rev-vdW-DF2//r2SCAN+rVV10 run on YF3(010), reaction Y(C2H5)* + F* + C2H6(g) → Y(C2H5)2* + HF(g) at a top Y atom (originally bonded to 8 F), 1.66 nm² surface cell (remark: not checked against measurements) finished: reaction energy of the ligand's uptake = 2.97 eV
r2SCAN+rVV10 run on β-ZrF4(100), reaction ZrH3* + F* + SiH4(g) → ZrH4* + SiH3F(g) at a top Zr atom (originally bonded to 6 F), 1.54 nm² cell (remark: not checked against measurements) finished: reaction energy of the ligand's uptake = 1.08 eV
HSE06-D3(BJ)//r2SCAN+rVV10 run on MgCl2(10-14), reaction Mg(CH3)* + Cl* + CH4(g) → Mg(CH3)2* + HCl(g) at a top Mg atom (originally bonded to 5 Cl), 1.56 nm² surface cell (remark: not checked against measurements) finished: reaction energy of the ligand's uptake = 2.86 eV
r2SCAN+rVV10 run on fluorinated bixbyite In2O3(111), F areal density 3.4 × 10¹⁴ cm⁻², reaction In* + F* + Hacac(g) → In(acac)* + HF(g) at a top In atom (originally bonded to 3 O and 3 F), 1.78 nm² surface cell (remark: not checked against measurements; a state may be metastable) finished: reaction energy of the ligand's uptake = -0.32 eV
HSE06-D3(BJ)//r2SCAN+rVV10 run on HfF4(100) with one added HfF4 unit, reaction Hf* + F* + C2H6(g) → Hf(C2H5)* + HF(g) at the added Hf atom (originally bonded to 6 F), 1.52 nm² cell (remark: not checked against measurements) finished: reaction energy of the ligand's uptake = 2.23 eV
RPBE//r2SCAN+rVV10 run on amorphous Al2O3 at zero adsorbate coverage, reaction Al* + Hacac(g) → Al(acac)* + H* (on O) at a top Al atom (originally bonded to 3 O), 1.11 nm² surface cell (remark: not checked against measurements; one patch of a glass that a learned potential made) finished: reaction energy of the ligand's uptake = -2.13 eV
HSE06-D3(BJ)//r2SCAN+rVV10 run on chlorine-terminated m-HfO2(-111) with a Cl surface density of 9.2 nm⁻², reaction Hf(acac)2* + Cl* + Hacac(g) → Hf(acac)3* + HCl(g) at a top Hf atom (originally bonded to 4 O and 3 Cl), 1.31 nm² surface cell (remark: not checked against measurements; a state may be metastable; crowded by its periodic images; includes the strain of a crowded layer; may include a rearrangement of the surface) finished: reaction energy of the ligand's uptake = 0.22 eV
rev-vdW-DF2//r2SCAN+rVV10 run on fluorine-passivated β-Ga2O3(010) with 11.6 fluorine atoms per nm², reaction GaI2* + F* + SiI4(g) → GaI3* + SiFI3(g) at a top Ga atom (originally bonded to 3 F and 2 O), 1.37 nm² surface cell (remark: not checked against measurements; a state may be metastable; the surface is metastable, as it has a lower form) finished: reaction energy of the ligand's uptake = -0.89 eV
rev-vdW-DF2//r2SCAN+rVV10 run on fluorinated (-111) surface of monoclinic ZrO2 with 18.0 F atoms per nm², reaction Zr(OCH3)* + F* + CH3OH(g) → Zr(OCH3)2* + HF(g) at a top Zr atom (originally bonded to already come out onto the surface, 6.4 Å from its site, and has 6 F), reconstructed surface, 1.33 nm² cell (remark: not checked against measurements; includes a rearrangement of the surface; the surface has many rebuilt forms, and lower ones may exist; the surface is metastable, as it has a lower form) finished: reaction energy of the ligand's uptake = -0.03 eV
rev-vdW-DF2//r2SCAN+rVV10 run on clean wurtzite ZnO(10-10) surface, reaction ZnCl2* + N2H4(g) → ZnCl2(N2H4)* at a top Zn atom (originally bonded to 3 O), 1.34 nm² surface cell (remark: not checked against measurements; a state may be metastable) finished: reaction energy of the ligand's uptake = -1.70 eV
RPBE//r2SCAN+rVV10 run on amorphous form of AlF3, reaction Al* + F* + Sn(acac)2(g) → Al(acac)* + SnF(acac)(g) at a top Al atom (originally bonded to 5 F), 1.39 nm² surface cell (remark: not checked against measurements; one site of one small amorphous model) finished: reaction energy of the ligand's uptake = -0.49 eV
RPBE//r2SCAN+rVV10 run on ZnF2(110) plus one ZnF2 unit, reaction Zn(CH3)* + F* + CH4(g) → Zn(CH3)2* + HF(g) at the added Zn atom (originally bonded to 5 F), 1.65 nm² surface cell (remark: not checked against measurements; a state may be metastable) finished: reaction energy of the ligand's uptake = 2.38 eV
rev-vdW-DF2//r2SCAN+rVV10 run on ScF3(100) at its fivefold site, reaction Sc* + F* + Si(CH3)3(OCH3)(g) → Sc(OCH3)* + SiF(CH3)3(g) at a top Sc atom (originally bonded to 5 F), 1.62 nm² surface cell (remark: not checked against measurements) finished: reaction energy of the ligand's uptake = -0.16 eV
ωB97M-V//r2SCAN+rVV10 run on bare rutile TiO2(110), reaction Ti(OCH3)* + CH3OH(g) → Ti(OCH3)2* + H* (on O) at a top Ti atom (originally bonded to 5 O), 1.15 nm² cell (remark: not checked against measurements; a state may be metastable; sensitive to the slab's thickness) finished: reaction energy of the ligand's uptake = -0.19 eV
rev-vdW-DF2//r2SCAN+rVV10 run on amorphous form of AlOF, reaction Al(HCOO)2* + F* + HCOOH(g) → Al(HCOO)3* + HF(g) at a top Al atom (originally bonded to 4 F and 2 O), reconstructed surface, 1.39 nm² cell (remark: not checked against measurements; a state may be metastable; one site of one small amorphous model) finished: reaction energy of the ligand's uptake = 0.73 eV
rev-vdW-DF2//r2SCAN+rVV10 run on GaF3 (01-12) facet at its site of sixfold coordination, reaction Ga* + F* + Hacac(g) → Ga(acac)* + HF(g) at a top Ga atom (originally bonded to 6 F), 2.01 nm² surface cell (remark: not checked against measurements) finished: reaction energy of the ligand's uptake = -1.01 eV